Computed values

At the HSE06 (partly with r2SCAN force constants) + T-matrix and Boltzmann transport level, gallium-site sodium (NaGa) in β-Ga2O3 (C2/m) (neutral defects on octahedrally coordinated Ga sites at 1×10²⁰ cm⁻³) (remark: the same calculation in r2SCAN missed its lab check; rough, as an atom is too loosely held to be harmonic) shows a mean phonon-defect scattering rate (1.5 THz) of 250 ns⁻¹, a mean phonon-defect scattering rate (2 THz) of 69 ns⁻¹, a mean phonon-defect scattering rate (3 THz) of 100 ns⁻¹, a mean phonon-defect scattering rate (4 THz) of 130 ns⁻¹ and a mean phonon-defect scattering rate (6 THz) of 130 ns⁻¹. At the r2SCAN on r2SCAN+rVV10 geometries level, 2H-WS2 (space group P63/mmc) with Os replacing 4.17% of the W atoms (7.7×10²⁰ cm⁻³) (bulk, supercell with neutral dopants, fixed undoped r2SCAN+rVV10 lattice, Wyckoff site symmetry mm2, spin-orbit coupling omitted) (remark: not checked against measurements) shows a shift of the conduction band edge on doping (aligned at the host's cores) of -0.071 eV, a spectral weight kept by the conduction band edge of 82 % and a share of the conduction band edge on Os of 5.6 %. At the RPBE ΔSCF on r2SCAN+rVV10 geometries level, a surface Cu atom (bonded to 9 Cu, and to C and Ni of the adsorbate; 0.1 Å above the adsorbate-free surface's top heavy atom; one of 3 alike) beside intact adsorbed Ni(CO)4 on clean (111) surface of copper (adsorbed at a surface density of 1.14 × 10¹⁴ per cm²) (remark: its lab check passed, but had no case like this) shows a core-level Cu 2p3/2 binding energy (from the Fermi level, calibrated to one measured line) of 933.32 eV and a core-level Cu 2p3/2 binding-energy shift (relative to the substrate's own line) of 0.51 eV. According to r2SCAN+rVV10, Zr(NMe2)4 adsorbed on hydroxylated wurtzite ZnO(0001), with 5.6 bridging OH per nm² (adsorbed without dissociation, 0.92/nm²) (remark: the slab has an unscreened polarization field; a bond of the surface opens) has a net Bader charge on the adsorbate of 0.12 e and a vacuum level shift on adsorption of 1.27 eV. At the DLPNO-CCSD(T)/CBS//B3LYP-D4 plus ωB97M-V/SMD solvation level, the aqueous Ge–Si oxidation reaction between H2O2 and the Ge(SiH3)(OH)2–SiH3 molecular cluster model of SiGe (oxidation via a stepwise pathway, no additional explicit solvent water, etchant at 1 M) (remark: this method missed its lab check) shows a Gibbs energy of the third intermediate relative to the separated reactants (with the bond broken and nothing in its place, 25 °C) of 33.1 kJ/mol, a Gibbs energy of the fourth transition state relative to the separated reactants (Ge-O forms, O-O breaks and H transfer, 25 °C) of 74.7 kJ/mol and a Gibbs energy of the product complex relative to the separated reactants (25 °C) of -456.2 kJ/mol. According to LAK on r2SCAN geometries, an O atom (bonded to 4 In at 2.11 to 2.23 Å) in amorphous In2O3 (a-In2O3) (pristine structure from quench run 6) (remark: such values missed their lab check; a learned potential made the glass) has a quadrupole coupling C_Q of ¹⁷O of 2.28 MHz. According to r2SCAN meta-GGA, interstitial iridium (Ir_{i}) diffusion in HfB2 (P6/mmm) (remark: not checked against measurements; may not be converged with the cell's size) has a solution energy at the highest saddle (against bulk Ir) of 12.64 eV. At the PBEsol on rescaled r2SCAN geometries level, a pair of substitutional copper atoms on the Mo sublattice of Mo (Im-3m) (separated by 3.24 Å, their lattice sites by 3.15 Å, 4 host atoms adjacent to both, 108-site supercell) (remark: the same calculation in r2SCAN missed its lab check on indium's pairs in Cu and Ag) shows a binding energy (positive if they attract) of 0.000 eV. At the r2SCAN meta-GGA level, an interstitial hydrogen atom next to arsenic-site silicon (H_{i}–Si_{As}) in cubic BAs (F-43m) (charge 0, Cs symmetry, local vibrational mode: the highest of 9, mainly a stretch of B-H) (remark: rough, as the stretch pulls hard on its neighbours) shows an isotope shift of the harmonic wavenumber (D in place of the defect's H) of -726.1 cm-1, a harmonic H/D wavenumber ratio (D in place of the defect's H) of 1.387 and an isotope shift of the harmonic wavenumber (¹⁰B in place of ¹¹B at a B 1.22 Å from the defect's H) of 4.4 cm-1. According to ωB97M(2) with measured sublimation enthalpies and rev-vdW-DF2's formation energy of the solid, the reaction 1/2 [Al(N(CH3)2)3]2(g) + Ni(CH2CHCH2)2(g) → NiAl(s) + 3 CH3NCH2(g) + 2 C2H2(g) + 3/2 H2(g) + 2 CH3(g) (remark: the same calculation in ωB97M-V missed its lab check) has a reaction enthalpy at 298 K of 10.97 eV. At the r2SCAN+rVV10 level, an α-In2Se3-type Ga2Se2Te monolayer ordered Se-Ga-Te-Ga-Se upward (lowest-energy configuration from a 1 × 2 cell search at the polar-phase lattice constants, P21) (remark: not checked against measurements; rough, as the gap is nearly or fully closed; the gap closes away from the polar form, so it's sensitive to the k-mesh; the polar form is unstable; only roughly relaxed, and may have returned to the polar or another known form) shows an energy relative to the polar form of -152.00 meV per 5-atom cell. According to HISS, interstitial H near the interface of amorphous SiO2 on β-Ga2O3(-201) (0.1 Å into the β-Ga2O3 from interface 2, bonded to 1 O at charge +1, bonded to 1 Ga at charge -1, Fermi level at the VBM of β-Ga2O3, against H2 molecules) (remark: one site in one model; the H stays a proton, with its electrons on the stack's own atoms; not checked against measurements) has a formation energy (charge 0) of 1.24 eV. At the HSE06 on r2SCAN+rVV10 geometries level, La-W co-doped m-Hf0.5Zr0.5O2 (P21/c), 6.25 cat% La and 3.12 cat% W (σ = 0, single SQS configuration, Zr15Hf14La2WO64) (remark: not checked against measurements) shows a highest filled level relative to the polar Pca21 phase's (aligned at the anions) of 0.01 eV and a lowest empty level relative to the polar Pca21 phase's (aligned at the anions) of -0.07 eV. At the r2SCAN+rVV10 level, the reaction La-O-H* + LaCp3 → La-O-La(C5H5)2* + CpH (next cycle's ligand exchange; following O-H* + LaCp3 → O-La(C5H5)2* + CpH and then O-La(C5H5)2* + H2O → O-La(C5H5)(OH)* + CpH and then O-La(C5H5)(OH)* + H2O → O-La(OH)2* + CpH; the grafted La is bonded to two O and two OH of the surface) on low-cristobalite SiO2(101) carrying 4.9 single (Q³) SiOH groups per 100 Å² (A_cell = 1.63 nm²) (remark: the reference surface relaxed to a lower form; the starting fragment isn't quite the equation's) shows a highest occupied level of the slab (before the step, relative to vacuum) of -6.90 eV, a lowest unoccupied level of the slab (before the step, relative to vacuum) of -1.28 eV and a change in the cell's outward dipole (at the transition state, from the surface before the step) of -0.34 e Å. At the PBEsol on rescaled r2SCAN geometries level, an unsupported 1.12-nm-thick nanosheet with (110) faces, made of W (Im-3m) (slab of 5 atomic layers, ordered Cl adlayer (7 atoms/nm²) on the top surface, 300 K, transport along [1-1-1]) (remark: not checked against measurements; the adsorbed atoms are so close that they probably repel and overlap) shows a ballistic conductance per width of 12.8 G₀/nm, a ballistic conductance per cross-sectional area of 0.890 ×10¹⁵ S/m², a ratio to the bulk's ballistic conductance per area of 0.933, a ratio to the bulk's conductivity (at the same constant relaxation time) of 0.628 and a ratio to the clean film's ballistic conductance (along the same crystal direction) of 0.725. According to r2SCAN-D4//ωB97X-D3(BJ), the gas-phase formation of Rh(CH3)Cl2 and In(CH3)2Cl from RhCl3 and In(CH3)3 via ligand exchange (remark: not checked against measurements; a ground state's spin is unsure; part of the path wasn't followed, so the barrier may be higher) has a transition-state enthalpy at 298 K (relative to the separated reactants, singlet path) of -140.3 kJ/mol. According to HISS, substitutional tin next to substitutional nitrogen (SnGe–NGe) in diamond-cubic Ge (overall spin moment 1 μB when the defect charge is 0, 0 μB when it is -1) has a mass-weighted displacement ΔQ between the charge states (0/-1) of 6.87 amu^½ Å and a largest displacement of an atom between the charge states (0/-1) of 0.91 Å. According to HSE06 hybrid DFT, sulfur-site selenium (SeS) in zinc-blende ZnS (F-43m) has an only stable charge of 0.00 e. According to DFT-LDA, ZrO2 (polar orthorhombic, No. 29) doped with Ba and W on 3.12% and 3.12% of the cation sites respectively (σ = 0, Zr30BaWO64 SQS (one configuration), monodomain, direction 1 = longest axis, direction 3 = +P defined from the fluorite structure) (remark: not checked against measurements) has an elastic constant C44 of 82 GPa, an elastic constant C55 of 85 GPa and an elastic constant C66 of 118 GPa. At the spin-polarized r2SCAN+rVV10 on geometries relaxed without spin level, the Hf/o-Hf0.5Zr0.5O2/Hf stack in short circuit ((001)-oriented Pca2_1 film, (0001)-oriented metal) (8 cation planes thick, ordered alloy, hcp Hf strained to fit the film, abrupt single-domain model, polarization counted from cubic fluorite, polarized from bottom to top, with one O moved from the film's outermost layer into the electrode at the top interface, one per 79 Å², neutral cell) (remark: the same calculation in r2SCAN+rVV10 missed its lab check; the electrode is strained by up to 5.1%) shows an energy to move that O into the electrode of -0.48 eV. At the RPBE level, HfC (Fm-3m) (pure shear stress on the (001) plane in the [110] direction) (remark: the same calculation in r2SCAN missed its lab check) shows an ideal shear strength (first peak of the true stress) of 28.9 GPa. At the LAK with a full core hole on r2SCAN geometries level, an O atom (neighbours Zn at 1.95 Å (which has 5 O), In at 2.15 Å (5 O), In at 2.17 Å (5 O), In at 2.22 Å (6 O)) in amorphous In-Ga-Zn oxide (In:Ga:Zn = 3:2:1) (defect-free, quenched sample 8, 1 eV broadening, energy scale calibrated to ZnO's measured peak) (remark: not checked against measurements; a learned potential made the glass) shows a peak cross-section of the O K-edge absorption (1st of 2 peaks) of 1.08 Mb and a peak cross-section of the O K-edge absorption (2nd of 2 peaks) of 0.89 Mb. At the r2SCAN+rVV10 level, the band of the Al-O stretch of O bonded to Al, Ga and Zn (mixed with the skeletal bend at Ga bonded to five O; one mode per cell) at the reacting site before the step O-AlMe(OiPr)* + H2O → O-Al(OH)(OiPr)* + CH4 (earlier: AlMe2(OiPr) monomer binds at O-H and loses Me as CH4) on a-InGaZnO4 (6.9 OH/nm²) (1.2 nm² per periodic cell) (remark: one small patch, and a learned potential made the glass) shows a mean length of the stretching bonds of 1.761 Å, a Cartesian force constant between the bond's two atoms (along the bond) of 15.4 eV/Å² and a share of the named motion in the band of 38 %. At the r2SCAN meta-GGA level, an interstitial hydrogen atom next to an aluminum vacancy (H_{i}–V_{Al}) in 2H-AlN (charge -1, C1 but nearly Cs symmetry, local vibrational mode: the highest of 3, mainly a stretch of N-H) shows a share of the mode's kinetic energy (on the defect's H) of 0.94, a share of the mode's kinetic energy (on an N 1.03 Å from the defect's H) of 0.06 and an angle of the motion from the c axis (for the defect's H) of 70 degrees. At the PBEsol ΔSCF on r2SCAN+rVV10 geometries level, a surface O atom (bonded to 3 Zr, and to Hf of the adsorbate; 0.8 Å below the adsorbate-free surface's top heavy atom) beside intact adsorbed Hf(NEtMe)4 on hydroxyl-covered monoclinic ZrO2(-111) with a bridging OH density of 4.5 × 10¹⁴ cm⁻² (adsorbed at a surface density of 0.75 × 10¹⁴ per cm²) (remark: its lab check passed, but had no case like this; at best metastable, as a reacted form is lower; a bond of the surface opens) shows a core-level O 1s binding energy (from the vacuum level of the adsorbate-free surface, calibrated to one measured line) of 534.52 eV and a core-level O 1s binding-energy shift (relative to the substrate's own line) of -0.31 eV. According to r2SCAN meta-GGA, one additional B atom incorporated in an amorphous Ti35Al15N50 matrix (in one cell, at the most stable site, with nearby atoms N 1.44, Ti 2.06, Al 2.19, Ti 2.19, Ti 2.24, Ti 2.38 Å away) (remark: a most stable site has a host atom moved to another place, and a lower one may have been missed; a learned potential made the glass) has a Bader charge of B of -0.69 e, a rough partial volume of B of 6.7 Å³, a change in the cell's magnetic moment on adding B of -0.25 μB and a largest displacement of a host atom (one of N) of 2.77 Å. According to r2SCAN+rVV10, Pca2₁ Hf0.5Zr0.5O2 with 3.12% Sr on cation sites, compensated by vacancies on 1.56% of O sites ((001) film, equibiaxial strain 0%, one SQS realization, cell contents Zr16Hf15SrO63) has a mean in-plane stress (positive if tensile) of 0.0 GPa. According to r2SCAN+rVV10, ferroelectric t-BaTiO3(001) (P4mm) between (001)-oriented platinum plates with no voltage across them (17 cation planes thick, ending in BaO, fcc Pt strained to fit the film, abrupt single-domain model, with La in place of all the outermost cations at its top interface, polarized away from the top interface, reached by spontaneous reversal from the opposite polarity, planes counted from the interface that the polarization points away from) (remark: not checked against measurements) has an out-of-plane polar cation-anion offset in cation plane 7 of 0.14 Å, an out-of-plane polar cation-anion offset in cation plane 8 of 0.15 Å, an out-of-plane polar cation-anion offset in cation plane 9 of 0.13 Å, an out-of-plane polar cation-anion offset in cation plane 10 of 0.15 Å, an out-of-plane polar cation-anion offset in cation plane 11 of 0.13 Å and an out-of-plane polar cation-anion offset in cation plane 12 of 0.15 Å. At the LDA on r2SCAN+rVV10 geometries level, a shorted capacitor of polar (Pca21) Hf0.5Zr0.5O2 (111) between Rh(111) electrodes (6 cation planes thick, ordered alloy, fcc Rh strained to fit the film, abrupt single-domain model, polarization counted from cubic fluorite, with 1/2 O removed and 1/2 F added for each outermost cation at its top interface) (remark: not checked against measurements; such voltages were far off in lab checks, mostly with the wrong sign) shows a built-in voltage (top electron barrier minus bottom, at zero displacement field) of -0.20 V. At the r2SCAN meta-GGA level, yttrium-vacancy-assisted migration of yttrium-site indium in bixbyite Y2O3 (path: the lowest for long-range travel, charge -3) (remark: a rival form or path lies close; not checked against measurements) shows a lowest principal value of the saddle's elastic dipole less the ground state's orientation average (positive if it expands the crystal) of -10.2 eV, a middle principal value of the saddle's elastic dipole less the ground state's orientation average (positive if it expands the crystal) of -1.0 eV and a highest principal value of the saddle's elastic dipole less the ground state's orientation average (positive if it expands the crystal) of 10.2 eV. At the LC-ωPBE-D3(BJ)/SMD//B3LYP-D4 level, the aqueous cleavage of the Si-Sb bond of SiH2(OH)-SbH2 (a cluster model of antimony-doped silicon) by water (helped by NH3) (3 further explicit waters, etchant at 1 mol/L, associative path) (remark: this method missed its lab check) shows a Gibbs energy barrier at 25 °C (largest rise from the reactants or any minimum reached first) of 56.4 kJ/mol and a log10 of the Eyring rate per bond in s⁻¹ (25 °C, 1 mol/L of etchant) of 2.9. At the RPBE//rev-vdW-DF2 level, SiH2CH3 adsorbed on Si-terminated IrSi(011) (axes b < a < c) precovered with 4.4 PF3 per nm² (slab cell with a surface area of 1.57 nm²) (remark: the same calculation in rev-vdW-DF2 missed its lab check on clean surfaces) shows a formation energy (against CH4(g), SiH4(g) and H2(g)) of 0.89 eV and a change in adsorption energy from the clean surface (positive if weaker) of 1.47 eV.